Computed values

Formula & Case & Functional & Remark & Result \\
\hline
non-crystalline Ga-Zn oxide of metal composition Ga:Zn = 1:2 & nearest metal to an H on metal at an O vacancy holding one H (charge +1) & HSE06 ΔSCF on r2SCAN geometries & not checked against measurements; a learned potential made the glass; some sites include a lasting rearrangement of the glass & scatter (1σ) of the core-level Ga 2p binding-energy shift (over 16 sites where that is Ga) 0.26 eV; scatter (1σ) of the core-level Zn 2p binding-energy shift (over 5 sites where that is Zn) 0.22 eV \\
amorphous phase of In-Ga-Zn-O with 1:3:6 cation stoichiometry & nearest metal to an H on metal at an O vacancy holding one H (charge +1) & HSE06 ΔSCF on r2SCAN geometries & not checked against measurements; a learned potential made the glass; some sites include a lasting rearrangement of the glass & scatter (1σ) of the core-level Ga 2p binding-energy shift (over 13 sites where that is Ga) 0.26 eV; scatter (1σ) of the core-level Zn 2p binding-energy shift (over 9 sites where that is Zn) 0.20 eV \\
amorphous InGaZnO4 of low density (5.53 g/cm³) & nearest metal to an H on metal at interstitial H (charge -1) & LAK ΔSCF on r2SCAN geometries & not checked against measurements; a learned potential made the glass; most sites include a lasting rearrangement of the glass; most sites probably have a lower form & scatter (1σ) of the core-level Ga 2p binding-energy shift (over 8 sites where that is Ga) 0.21 eV \\
amorphous phase of In-Ga-Zn-O with 3:2:1 cation stoichiometry & nearest metal to an H on metal at an O vacancy holding two H (charge +2) & LAK ΔSCF on r2SCAN geometries & not checked against measurements; a learned potential made the glass & scatter (1σ) of the core-level Ga 2p binding-energy shift (over 4 sites where that is Ga) 0.12 eV \\
amorphous phase of In-Ga-Zn-O with 1:4:1 cation stoichiometry & metal with a share of the trapped electrons at an O vacancy holding one H (charge -1; with two electrons trapped on metals) & HSE06 ΔSCF on r2SCAN geometries & not checked against measurements; a learned potential made the glass; some sites may ionize in a larger cell; some sites include a lasting rearrangement of the glass; most sites are probably less stable than at charge +1 & scatter (1σ) of the core-level Ga 2p binding-energy shift (over 31 sites where that is Ga) 0.31 eV; scatter (1σ) of the core-level In 3d binding-energy shift (over 11 sites where that is In) 0.45 eV; scatter (1σ) of the core-level Zn 2p binding-energy shift (over 4 sites where that is Zn) 0.40 eV \\
amorphous phase of In-Ga-Zn-O with 1:1:2 cation stoichiometry & nearest metal to an H on metal at an O vacancy holding one H (charge +1) & LAK ΔSCF on r2SCAN geometries & not checked against measurements; a learned potential made the glass; some sites include a lasting rearrangement of the glass & scatter (1σ) of the core-level Ga 2p binding-energy shift (over 9 sites where that is Ga) 0.17 eV; scatter (1σ) of the core-level Zn 2p binding-energy shift (over 12 sites where that is Zn) 0.24 eV \\